First-principles data

Formula; Symmetry; System; Method; Remark; Result
BaHgZn2 intermetallic; R3m; -; HISS; -; V/N 27.3 Å3/atom
C14H9I; Pnma; -; HSE06+D3(BJ); without LO-TO splitting; highest Γ-point phonon frequency 3223 cm-1
cubic SrVO3; Pm-3m; +2.25% shear strain between [110] and [001]; DFT-LDA; doubtful; "E(ε) − E(0) 2.166 meV per atom; shearing stress 2.843 GPa"
hafnium zirconium nitride Hf3Zr2N4; C2/m; under an applied pressure of 5 GPa; GGA-PBEsol; -; calculated bandgap energy 0.00 eV
NbZrAl4; F-43m; -; GGA-PBEsol; -; average DOS within approximately ±0.2 eV of the Fermi level 0.395 states/eV per atom
gallium scandium aluminum oxide Ga2ScAlO6; C2/m; keeping the Lu2ScAlO6 lattice; SCAN; doubtful; direction-averaged hole mass m_h (harmonic mean) 0.999 m_0
Ti2V2C3N; R-3m; -; MACE-MPA-0 (machine-learned potential); -; lowest q = 0 optical phonon frequency ν_opt (minus sign if imaginary) 149.8 cm-1
Ta2V3W intermetallic; R-3m; ε_biax = -2% in the (11-20) plane; r²SCAN; -; "unit-cell edge length a 5.023 Å; unit cell dimension c 12.25 Å; mass per unit volume 12.75 g/cm^3; average distance from each atom to its closest neighbor 2.643 Å; shortest center-to-vertex distance in the Ta coordination polyhedron 2.921 Å; largest Ta–ligand distance in the first coordination shell 3.138 Å"